DFT results

crystal & symmetry & theory & result \\
\hline
NbSi$_6$V$_2$ & C2/m, No. 12 & GGA-PBE & mass density 4.952 g/cm³; mean nearest-neighbour (NN) spacing 2.588 Å; unit cell dimension a 8.572 Å; lattice parameter b 3.201 Å; c-axis length 9.556 Å; ∠(a, c) of the conventional cell 111.7 ° \\
CdGeS2 & I4/mcm & GGA-PBEsol & mass density 4.141 g/cm³; mean nearest-neighbour (NN) spacing 2.431 Å; unit cell dimension a 8.305 Å; c-axis length 5.795 Å; mean distance d$_{avg}$ of the 4 nearest atoms from the Ge site 2.275 Å \\